Compound & Symmetry & Case & Functional & Remark & top zone-centre optical mode [cm-1] \\
\hline
tetragonal BAl$_{4}$As$_{4}$Sb & I$\bar{4}$m2 & shear strain of +4.5% between the [100] and [001] directions & r2SCAN & without LO-TO splitting & 565 \\
LiAuCl2 & I-42d & on the lattice of LiAgCl2 & r2SCAN & without LO-TO splitting & 346 \\